DFT results

TASK gives barium metatitanate (BaTiO3) in Cmc21 an excess of the minimum direct energy gap over Eg (DFT, TASK functional) of 0.00 eV. TASK predicts that CsInGe2Br6 in R3 has an excess of the minimum direct energy gap over Eg (DFT, TASK functional) of 0.00 eV. TASK gives molybdenum sulfoselenide (MoSeS) in P-3m1 an excess of the minimum direct energy gap over Eg (DFT, TASK functional) of 0.66 eV. TASK predicts that Ba8Al16O31 in P1 has an excess of the minimum direct energy gap over Eg (DFT, TASK functional) of 0.06 eV. TASK predicts that YInS2 in R-3m has an excess of the minimum direct energy gap over Eg (DFT, TASK functional) of 1.03 eV. TASK predicts that Y2Ti3O9 in Pnma has an excess of the minimum direct energy gap over Eg (DFT, TASK functional) of 0.05 eV. TASK predicts that Al2SiO5 in Cmcm has an excess of the minimum direct energy gap over Eg (DFT, TASK functional) of 0.00 eV. TASK predicts that Ga2GeO5 in P-1 has an excess of the minimum direct energy gap over Eg (DFT, TASK functional) of 0.08 eV. TASK predicts that SrCdOS in P63mc has an excess of the minimum direct energy gap over Eg (DFT, TASK functional) of 0.00 eV. TASK predicts that In2O3 in Pbcn has an excess of the minimum direct energy gap over Eg (DFT, TASK functional) of 0.00 eV. TASK gives CdZnSnTe4 in I-4 an excess of the minimum direct energy gap over Eg (DFT, TASK functional) of 0.07 eV. TASK predicts that LiRhTiO4 in Imma has an excess of the minimum direct energy gap over Eg (DFT, TASK functional) of 0.08 eV. TASK predicts that YCuO2 in P2/c has an excess of the minimum direct energy gap over Eg (DFT, TASK functional) of 0.00 eV. TASK gives AgZnGeTe3 in P21/c an excess of the minimum direct energy gap over Eg (DFT, TASK functional) of 0.04 eV. TASK gives CuGa2AsS2 in I-4m2 an excess of the minimum direct energy gap over Eg (DFT, TASK functional) of 0.00 eV. TASK gives stannite copper cadmium tin sulphide an excess of the minimum direct energy gap over Eg (DFT, TASK functional) of 0.00 eV.